Within a mean-field microkinetic model on r2SCAN+rVV10//rev-vdW-DF2 (worse than guessing on published processes), thermal ALD of W on W(110) using WOCl₄ and CH₃CH₂OH (doses: 10 Pa for 2 s then 100 Pa for 10 s, with 5 s purges) (remark: this model missed its lab check; no growth of W, with solid WCl3 favoured; that may be false, as this functional puts deposition too far uphill) is found to have a net W atom uptake per ALD cycle at 200 °C of 0.00 atoms/nm².